- hexagonal Ti(10-10)/monoclinic ZrO2(110) contact: r2SCAN+rVV10 with HSE06 band edges (remark: this method failed a lab check: a barrier's change between two metals on one substrate) electron barrier height 1.18 eV, hole barrier height 4.02 eV
- cubic MnSc3N4 [#221]: DFT (r2SCAN) magnetic moment 0.50 Bohr magnetons per atom
- cubic BeSe(110) grown on tetragonal AlInP2(100) [zincblende (110)]: r2SCAN+rVV10 W_sep 0.297 J/m^2, shortest film–substrate distance 2.15 angstrom, interfacial dipole energy -0.328 eV
- tetragonal LaRuSiF [#129]: DFT (r2SCAN) E_form -2.08 eV atom⁻¹
- TiNi6Si [Fm-3m]: DFT (r2SCAN) E_form -0.40 eV atom⁻¹
- orthorhombic Zn2SnO4(101) [spinel (111)] grown on hexagonal AlN(0001)A: r2SCAN+rVV10 W_sep 4.52 J/m^2, shortest film–substrate distance 1.80 angstrom, interfacial dipole energy 0.455 eV
- rhombohedral BaSiF6(11-20) grown on hexagonal CaIn2P2(0001): r2SCAN+rVV10 W_sep 0.518 J/m^2, shortest film–substrate distance 2.54 angstrom, interfacial dipole energy -0.704 eV
- hexagonal CdS(10-10) grown on zircon-type HfSiO4(100): r2SCAN+rVV10 W_sep 0.383 J/m^2, shortest film–substrate distance 2.42 angstrom, interfacial dipole energy 0.643 eV